ordered Sn0.2Ge0.4Si0.4 (R3m) / r2SCAN+rVV10 / theoretical smallest direct gap 0.174 eV
rock salt ZnO, [001] axis strained uniaxially by -0.75% / mBJ / theoretical smallest direct gap 4.353 eV [observed: unstrained ZnO (P63mc): band gap 3.37 eV (300 K)]